DFT results

Crystal & Symmetry & System & Theory & Result \\
\hline
Al$_2$AsBi (110) surface & No. 122 & 10.6 Å thick & r²SCAN & electron affinity 4.23 eV \\
CsRbK$_2$Lu$_4$P$_4$O$_2$ & No. 38 & - & PBEsol & average volume per atom 24.7 Å3/atom \\
A15 Ta$_3$Sn & - & substitutional Au on the Sn site, sublattice concentration 1/8 & HSE06 & energy of substitution 0.66 eV \\
Cu$_3$ZnAl$_2$ & No. 74 & neutral Zn on the Cu site (14-fold site), 24-atom simulation cell & HSE03 & DOS near E$_F$ (about ±0.4 eV) 0.170 states/eV per atom \\
Ti2Pd2Sn & R-3m & (10-11) surface, 7.4 Å film & MS0 & WF 3.83 eV \\
Fe$_4$Co$_3$Ni & No. 166 & neutral Fe on the Co site (site 2 of 2), 32-atom simulation cell & PBEsol & DOS near E$_F$ (about ±0.4 eV) 0.963 states/eV per atom; electron spin polarization in an energy window around E$_F$ -64.22 %; total magnetic moment per cell 67.42 μ_B; max. atomic spin moment m$_s$ 2.746 μ_B \\
Ca$_3$Mg$_2$Ag (110) surface & No. 123 & 5.2 Å thick & PBEsol & surface energy σ 0.60 J/m2 \\
Y$_2$Zn$_6$Ge$_3$ & No. 189 & - & PET-MAD-S 1.6 (machine-learned potential) & average volume per atom 17.8 Å3/atom \\
La$_3$Ni$_3$Ge$_2$ & - & thin film exposing the (001) face, approximately 8 Å thick, indexed in the ordered unit cell, with Sc on the outermost La sites & PBEsol & DOS near E$_F$ (about ±0.2 eV) 1.303 states/eV per atom \\
GaAlPAs & P3m1 & (11-20) surface, 3.9 Å film & r²SCAN & ionization energy 5.94 eV \\
Sc$_3$GaO$_6$ & No. 148 & - & WC & computed largest gap near E$_F$ 4.351 eV; computed ε(lowest unoccupied) − ε(highest occupied) 4.351 eV \\
Ru$_4$IrNi$_2$ & No. 156 & substitutional Pt on the Ru site (site 5 of 8), 4.17% Pt substitution & PBEsol & DOS near E$_F$ (about ±0.4 eV) 1.159 states/eV per atom \\